Calculated properties

Task: estimate the r²SCAN result for Ti4CSb2 (Pbam, No. 55).
Answer: interband ε2 (0.5 eV) 39, interband ε2 (0.75 eV) 30, interband ε2 (1 eV) 29, interband ε2 (1.25 eV) 26, interband ε2 (1.5 eV) 22 and interband ε2 (2 eV) 17